Q: What does rev-vdW-DF2 give for PdBrCl (P2/c, #13) (periodic 2/2 multilayer) (remark: doubtful)?
A: The direction-averaged hole mass m_h (harmonic mean) is 2.034 mₑ.

Task: estimate the LDA result for ordered Al₀.₅Ga₀.₅N (P3m1, #156) (periodic 1/1 multilayer).
Answer: direction-averaged hole mass m_h (harmonic mean) 0.666 mₑ

Q: What does r2SCAN give for hexagonal delafossite ScCuO₂ (remark: doubtful)?
A: The direction-averaged hole mass m_h (harmonic mean) is 5.204 mₑ.

Task: estimate the BLYP result for AlZnPS (R3m, #160).
Answer: direction-averaged hole mass m_h (harmonic mean) 0.363 mₑ